DFT results

We ran HSE06 on the (0 1 1) surface plane of N6 Zn1 [P2<sub>1</sub>/c] (outermost layer N (out of 3 N), subsurface N, N, 2 N (out of 3 N) and N, from the bulk band edges) and found that its valence band maximum below the vacuum level is 7.92 eV.
When the (10-11) surface plane of Ge2 Nb2 Ru3 [R3m] (outermost layer Nb, subsurface Ru, Ge, Ru, Nb and Ru, from the bulk band edges) is calculated with r2SCAN, the valence band maximum below the vacuum level is 3.45 eV.
When the (1 0 0) surface plane of Al1 H1 O4 Sr3 [I4/mcm] (outermost layer Sr, subsurface 2 O, from the bulk band edges) is calculated with r2SCAN (remark: The ionisation energy lies outside the usual range, so it may be wrong; The electron affinity lies outside the usual range, so it may be wrong), the valence band maximum below the vacuum level is 1.50 eV.
We ran HSE06 on the (001) surface of Ca2NiN2 [I4/mmm] (ending in Ca over N, from the bulk band edges) and found that its valence band maximum below the vacuum level is 3.49 eV.
We ran HSE06 on the (0 1 1) surface plane of Mn1 P1 S3 [C2/m] (outermost layer half a layer of S, subsurface half a layer of S, MnP, half a layer of S and 2 S, from the bulk band edges) and found that its valence band maximum below the vacuum level is 6.48 eV.
When the (102) surface of CaSiP2 [P41212] (ending in 2 Ca (out of Ca3Si) over Si (out of Ca3Si) and P, from the bulk band edges) is calculated with HSE06, the valence band maximum below the vacuum level is 4.77 eV.
When the (-112) surface of Gd3NbO7 [P-1] (ending in O over O and O, from the bulk band edges) is calculated with HSE06, the valence band maximum below the vacuum level is 7.12 eV.
When the (311) surface of ZnAl2S4 [Fd-3m] (ending in half a plane of Al over 3 S, from the bulk band edges) is calculated with r2SCAN, the valence band maximum below the vacuum level is 6.84 eV.
When the (0 0 1) surface plane of Co1 F1 S1 [P2/m] (outermost layer F, subsurface Co, from the bulk band edges) is calculated with HSE06, the valence band maximum below the vacuum level is 6.98 eV.
When the (001) surface of Al2S3 [I41/amd] (ending in 2 S over 2 Al, from the bulk band edges) is calculated with HSE06, the valence band maximum below the vacuum level is 6.53 eV.
We ran r2SCAN on the (101) surface of Ruddlesden-Popper Sr2TiO4 [I4/mmm] (ending in half a plane of O over Sr, from the bulk band edges) and found that its valence band maximum below the vacuum level is 4.55 eV.
We ran HSE06 on the (001) surface of LaAsO4 [I41/a] (ending in 2 O over LaAs, from the bulk band edges) and found that its valence band maximum below the vacuum level is 8.27 eV.
We ran r2SCAN on the (1 0 0) surface plane of Al2 As1 Cu1 Se2 [I-4m2] (outermost layer Al2 As1 Cu1 Se2, subsurface Al2 As1 Cu1 Se2, from the bulk band edges) and found that its valence band maximum below the vacuum level is 5.06 eV.
When the (0 1 0) surface plane of N1 O4 Y1 [Pcca] (outermost layer O, subsurface N, from the bulk band edges) is calculated with r²SCAN+rVV10, the valence band maximum below the vacuum level is 8.31 eV.
When the (01-12) surface plane of As2 Ru3 Ti2 [R3m] (outermost layer half a layer of Ru, subsurface 2 Ti, from the bulk band edges) is calculated with r2SCAN, the valence band maximum below the vacuum level is 3.72 eV.
We ran r2SCAN on the (2 1 0) surface plane of Mg3 O4 Zn1 [P-43m] (outermost layer half a layer of Mg, subsurface 2 O, from the bulk band edges) and found that its valence band maximum below the vacuum level is 5.59 eV.
We ran r2SCAN on the (11-20) surface of Ca4PdO6 [R-3c] (ending in Ca2O2 over Ca, from the bulk band edges) and found that its valence band maximum below the vacuum level is 4.40 eV.
When the (0 0 1) surface plane of Cu1 O3 Sr2 [Immm] (outermost layer O, subsurface Sr, from the bulk band edges) is calculated with r2SCAN, the valence band maximum below the vacuum level is 2.63 eV.
We ran r2SCAN on the (0 1 0) surface plane of CaGeO<sub>3</sub> perovskite [Pnma] (outermost layer O, subsurface Ge, from the bulk band edges) and found that its valence band maximum below the vacuum level is 7.45 eV.
We ran HSE06 on the (0 1 0) surface plane of orthorhombic CrVO<sub>4</sub> [Cmcm] (outermost layer half a layer of Cr, subsurface 2 O, from the bulk band edges) and found that its valence band maximum below the vacuum level is 8.99 eV.
We ran r2SCAN on the (1 0 0) surface plane of Ga1 Ni1 Ta1 [F-43m] (outermost layer Ni, subsurface TaGa, from the bulk band edges) and found that its valence band maximum below the vacuum level is 4.88 eV.
When the (1 0 -1) surface plane of Pb1 Se3 [P2<sub>1</sub>/m] (outermost layer Se, subsurface Se and Pb, from the bulk band edges) is calculated with HSE06, the valence band maximum below the vacuum level is 4.99 eV.
When the (100) surface of Na5MnO4 [Pmn21] (ending in NaMnO2 over Na, from the bulk band edges) is calculated with r²SCAN+U, the valence band maximum below the vacuum level is 3.90 eV.
When the (2 0 -1) surface plane of Cu2 Hf3 Se8 Tl2 [C2/m] (outermost layer Tl, subsurface Se, from the bulk band edges) is calculated with HSE06, the valence band maximum below the vacuum level is 4.83 eV.